Computed values

## TiCoAgAl [#99], neutral missing Co atom, periodic cell with 32 atoms
PBEsol results
density of states within about 0.4 eV of the Fermi level: 0.799 states/eV per atom
spin polarisation near the Fermi level: 5.09 %
largest spin moment on one atom: 0.496 μB

## Rh2NiGa3 [#123], neutral missing Ni atom, periodic cell with 24 atoms
r²SCAN results
density of states within about 0.4 eV of the Fermi level: 0.395 states/eV per atom

## inverse perovskite Sc3InN, Pd at the In position, doped with 25% palladium
PBEsol results
density of states within about 0.4 eV of the Fermi level: 0.583 states/eV per atom

## SrMgPd2Ga [#119], Al at the Ga position, 1 out of 5
r²SCAN results
density of states within about 0.4 eV of the Fermi level: 0.433 states/eV per atom

## La4BiAsSe2 [#10]
PBEsol results
density of states within about 0.4 eV of the Fermi level: 0.449 states/eV per atom

## Mn2AlB2 [P4/mbm], Re substituting for Mn, 1 in 12
MS0 results
density of states within about 0.4 eV of the Fermi level: 0.221 states/eV per atom
spin polarisation near the Fermi level: 11.95 %
net spin moment of the cell: 1.739 μB
largest spin moment on one atom: 1.209 μB

## TiCuAl2 [#1], neutral Cu-on-Al antisite (next to 9 Al and 3 Cu), periodic cell with 36 atoms
HSE12s results
density of states within about 0.4 eV of the Fermi level: 0.539 states/eV per atom

## CaPd2Sn [#194], Pb at the Sn position, 1 out of 8
v2-sregTM results
density of states within about 0.4 eV of the Fermi level: 0.508 states/eV per atom

## Sr3Ti2AlO9 [#164], W at the Ti position, 1 out of 6
HSE06 results
density of states within about 0.4 eV of the Fermi level: 0.218 states/eV per atom

## Ra2CaPtO6 [#225], Cl at the O position, 1 out of 24
optB86b-vdW results
density of states within about 0.4 eV of the Fermi level: 0.646 states/eV per atom

## Mg4IrRhSn2 [#187], neutral missing Sn atom (next to 3 Rh), periodic cell with 32 atoms
BEEF-vdW results
density of states within about 0.4 eV of the Fermi level: 0.439 states/eV per atom

## Cu4Sn3Bi [Pmm2]
BEEF-vdW results
density of states within about 0.4 eV of the Fermi level: 0.391 states/eV per atom